Task: estimate the r²SCAN+U shifted to the HSE06 gap result for rhombohedral Na3CoGa3O8 (R-3m).
Answer: refractive index at long wavelengths 1.97, electronic permittivity 3.89, refractive index at 589 nm 2.06, birefringence at long wavelengths 0.192, birefringence at 589 nm 0.238 and Abbe number 13

Task: estimate the r²SCAN+U+rVV10 shifted to the HSE06 gap result for rhombohedral MnZrCl6 (R-3).
Answer: refractive index at long wavelengths 1.98, electronic permittivity 3.93, refractive index at 589 nm 2.05, birefringence at long wavelengths 0.017, birefringence at 589 nm 0.023 and Abbe number 20

Task: estimate the r²SCAN shifted to the HSE06 gap result for monoclinic TaNbO2N2 (C2/m).
Answer: refractive index at long wavelengths 2.58, electronic permittivity 6.63, refractive index at 589 nm 2.74, birefringence at long wavelengths 0.251, birefringence at 589 nm 0.326 and Abbe number 12

Q: What does r²SCAN+rVV10 shifted to the HSE06 gap give for monoclinic CsHgRuBr6 (C2)?
A: The refractive index at long wavelengths is 2.03, the electronic permittivity is 4.10, the refractive index at 589 nm is 1.95, the birefringence at long wavelengths is 0.225, the birefringence at 589 nm is 0.561 and the onset of direct absorption at 1 per μm is 1.81 eV.

Task: estimate the r²SCAN+rVV10 shifted to the HSE06 gap result for triclinic C20H16CoN6O10 (P-1).
Answer: refractive index at long wavelengths 1.76, electronic permittivity 3.10, refractive index at 589 nm 1.80, birefringence at long wavelengths 0.405, birefringence at 589 nm 0.446 and Abbe number 29

Task: estimate the r²SCAN+U shifted to the HSE06 gap result for orthorhombic LiNiPdO4 (Imma).
Answer: refractive index at long wavelengths 2.50, electronic permittivity 6.25, refractive index at 589 nm 2.72, birefringence at long wavelengths 0.226, birefringence at 589 nm 0.233 and onset of direct absorption at 1 per μm 2.45 eV

Task: estimate the r²SCAN+rVV10 shifted to the HSE06 gap result for triclinic C12H10Cl2N2O4Pd (P-1).
Answer: refractive index at long wavelengths 1.86, electronic permittivity 3.46, refractive index at 589 nm 1.92, birefringence at long wavelengths 0.379, birefringence at 589 nm 0.439 and Abbe number 17

Q: What does r²SCAN+rVV10 shifted to the HSE06 gap give for orthorhombic Rb3Ca2Br3Cl4 (Immm)?
A: The refractive index at long wavelengths is 1.63, the electronic permittivity is 2.67, the refractive index at 589 nm is 1.66, the birefringence at long wavelengths is 0.012, the birefringence at 589 nm is 0.014 and the Abbe number is 40.